{"compound": "Cu2SrO2", "space_group": "I41/amd, no. 141", "method": "derived from HSE06, and from the study of self-trapping (r2SCAN+rVV10, with the carrier's self-interaction removed), with any spin-orbit correction", "computed band gap, with any spin-orbit shift, less the depth of the self-trapped hole's level [eV]": 2.66}
{"compound": "Te2O5", "space_group": "P21, no. 4", "method": "derived from HSE06, and from the study of self-trapping (r2SCAN+rVV10, with the carrier's self-interaction removed), with any spin-orbit correction", "computed band gap, with any spin-orbit shift, less the depth of the self-trapped hole's level [eV]": 1.58}
{"compound": "C4P2F12", "space_group": "P-1", "method": "derived from HSE06, and from the study of self-trapping (r2SCAN+rVV10, with the carrier's self-interaction removed), with any spin-orbit correction", "computed band gap, with any spin-orbit shift, less the depth of the self-trapped hole's level [eV]": 4.23}
{"compound": "La3SbO7", "space_group": "Cmcm", "method": "derived from HSE06, and from the study of self-trapping (r2SCAN, with the carrier's self-interaction removed), with any spin-orbit correction", "computed band gap, with any spin-orbit shift, less the depth of the self-trapped hole's level [eV]": 2.56}
{"compound": "Cu(CO)(HSO4)", "space_group": "P21/c, no. 14", "method": "derived from HSE06, and from the study of self-trapping (r2SCAN+rVV10, with the carrier's self-interaction removed), with any spin-orbit correction", "computed band gap, with any spin-orbit shift, less the depth of the self-trapped hole's level [eV]": 2.10}
{"compound": "Tl2I3O9", "space_group": "P-1, no. 2", "method": "derived from HSE06, and from the study of self-trapping (r2SCAN, with the carrier's self-interaction removed), with any spin-orbit correction", "computed band gap, with any spin-orbit shift, less the depth of the self-trapped hole's level [eV]": 1.07}
{"compound": "Cd(C4H3O2N2)Cl·H2O", "space_group": "P21/c, no. 14", "method": "derived from HSE06, and from the study of self-trapping (r2SCAN+rVV10, with the carrier's self-interaction removed), with any spin-orbit correction", "computed band gap, with any spin-orbit shift, less the depth of the self-trapped hole's level [eV]": 3.86}
{"compound": "Nb3BaO7N", "space_group": "Cm, no. 8", "method": "derived from HSE06, and from the study of self-trapping (r2SCAN, with the carrier's self-interaction removed), with any spin-orbit correction", "computed band gap, with any spin-orbit shift, less the depth of the self-trapped hole's level [eV]": 1.31}
{"compound": "Bi2TiO5", "space_group": "Cmc21", "method": "derived from HSE06, and from the study of self-trapping (r2SCAN, with the carrier's self-interaction removed), with any spin-orbit correction", "computed band gap, with any spin-orbit shift, less the depth of the self-trapped hole's level [eV]": 2.40}
{"compound": "VTlO3", "space_group": "Pbcm, no. 57", "method": "derived from HSE06, and from the study of self-trapping (r2SCAN+rVV10, with the carrier's self-interaction removed), with any spin-orbit correction", "computed band gap, with any spin-orbit shift, less the depth of the self-trapped hole's level [eV]": 1.91}
{"compound": "BiAl(BO3)2", "space_group": "R-3", "method": "derived from HSE06, and from the study of self-trapping (r2SCAN, with the carrier's self-interaction removed), with any spin-orbit correction", "computed band gap, with any spin-orbit shift, less the depth of the self-trapped hole's level [eV]": 3.11}
{"compound": "MgCN2", "space_group": "R-3m", "method": "derived from HSE06, and from the study of self-trapping (r2SCAN, with the carrier's self-interaction removed), with any spin-orbit correction", "computed band gap, with any spin-orbit shift, less the depth of the self-trapped hole's level [eV]": 3.74}
{"compound": "Li3CuO3", "space_group": "P42/mnm", "method": "derived from HSE06, and from the study of self-trapping (r2SCAN+rVV10, with the carrier's self-interaction removed), with any spin-orbit correction", "computed band gap, with any spin-orbit shift, less the depth of the self-trapped hole's level [eV]": 1.88}
{"compound": "CdSe2O5", "space_group": "C2/c, no. 15", "method": "derived from HSE06, and from the study of self-trapping (r2SCAN+rVV10, with the carrier's self-interaction removed), with any spin-orbit correction", "computed band gap, with any spin-orbit shift, less the depth of the self-trapped hole's level [eV]": 3.24}
{"compound": "Zn3P2S8", "space_group": "P-4n2, no. 118", "method": "derived from HSE06, and from the study of self-trapping (r2SCAN, with the carrier's self-interaction removed), with any spin-orbit correction", "computed band gap, with any spin-orbit shift, less the depth of the self-trapped hole's level [eV]": 2.67}
{"compound": "scheelite-type RbTcO4", "space_group": "I41/a", "method": "derived from HSE06, and from the study of self-trapping (r2SCAN, with the carrier's self-interaction removed), with any spin-orbit correction", "computed band gap, with any spin-orbit shift, less the depth of the self-trapped hole's level [eV]": 2.99}